Simulation summary

Compound  Space group  Case  measured  Theory  Remark  Result
ScFeRh  Imma, no. 74  -  -  GGA-PBE  -  mean atomic volume 15 Å³/atom
CdZnTe2  R3m  at 2 GPa  -  GGA-PBE  -  change in cell volume -4.547 %
Pb2TiNbO6  P4/mmm  -  -  SevenNet-l3i5 (machine-learned potential)  -  minimum optical phonon frequency ω_min at the Γ point (imaginary modes negative) -39.23 cm-1
bcc Ta  -  -  plasma energy = 6.2 eV  GGA-PBEsol  -  density of electronic states g(E) within roughly 0.2 eV on either side of the Fermi level 1.310 states/eV per atom; mean Fermi velocity ⟨vF⟩ 6.089 10⁵ m/s; orientationally averaged unscreened plasma frequency 9.061 eV; mean ρ0 × λ over crystal directions 4.141 10⁻¹⁶ Ω m²
Cr2CN  P4/mmm, no. 123  -  -  SevenNet-l3i5 (machine-learned potential)  not the ground state  minimum optical phonon frequency ω_min at the Γ point (imaginary modes negative) -244.9 cm-1
Nb2CN  Pmm2  -1% biaxial strain in the (100) plane  -  r2SCAN meta-GGA  -  mean atomic volume 11 Å³/atom
TiGeSi  C2/c, no. 15  +2% uniaxial strain parallel to [001]  -  MACE-MPA-0 (machine-learned potential)  -  mean atomic volume 15 Å³/atom
Hf2SnSiO8  I-4m2  +2% biaxial strain in the (100) plane  -  r2SCAN meta-GGA  doubtful  hole effective mass (harmonic mean over directions) 1.661 mₑ
Ir2Cu  I4/mcm, no. 140  -  -  GGA-PBE  -  density of electronic states g(E) within roughly 0.2 eV on either side of the Fermi level 1.387 states/eV per atom
SnSeTe  -  sheet, +3.6% biaxial strain in its plane  -  DFT-LDA  -  minimum optical phonon frequency ω_min at the Γ point (imaginary modes negative) 82.80 cm-1
ordered Hf0.5Zr0.5N  P4/mmm, no. 123  (001) biaxial strain, ε∥ = +3%, ε⊥ = 0  -  GGA-PBEsol  without LO-TO splitting  highest-frequency Γ mode without LO–TO splitting 505 cm-1
ordered Cd0.2Mg0.8O  I-4m2, no. 119  (001) in-plane biaxial strain of -1.6%  -  GGA-PBEsol  -  E(ε) − E(0) 1.754 meV per atom; average in-plane stress (tensile positive) -1.367 GPa